compound, method, remark, E_a for hopping on the upper terrace [eV], hopping activation energy along the base of the step [eV], "hopping barrier for interlayer transport down the step, measured from the upper-edge site [eV]", Ehrlich–Schwoebel barrier for hopping (step-descent saddle energy minus terrace saddle energy) [eV], "activation energy for step descent via the exchange mechanism, starting at the upper edge [eV]", "ES barrier for descent by exchange, E_saddle(step) − E_saddle(terrace) [eV]"
"Cu/Cu(111), single adatom at an A-type step with alternating Cu and Ru edge atoms", RPBE, the same calculation in r2SCAN+rVV10 missed its lab check on barriers; the added element's arrangement is assumed, 0.087, 0.392, 0.301, 0.052, 0.156, -0.093